Computed values

| Crystal | System | Functional | Remark | Average mass-only phonon-defect scattering rate at 2 THz [ns⁻¹] | Average mass-only phonon-defect scattering rate at 3 THz [ns⁻¹] | Average mass-only phonon-defect scattering rate at 4 THz [ns⁻¹] | Average mass-only phonon-defect scattering rate at 6 THz [ns⁻¹] | Average mass-only phonon-defect scattering rate at 8 THz [ns⁻¹] | Average mass-only phonon-defect scattering rate at 12 THz [ns⁻¹] |
|---|---|---|---|---|---|---|---|---|---|
| 4H-SiC | vanadium-on-C substitution, polytype 4H, site C(k), defect charge +3, V off-site after relaxation, similar to interstitial + adjacent vacancy, free-carrier scattering excluded, 1E20 defects/cm3 | r²SCAN + T-matrix and Boltzmann transport | this method missed its lab check on dopants that give free carriers | 0.15 | 0.87 | 3.5 | 40 | 110 | 45 |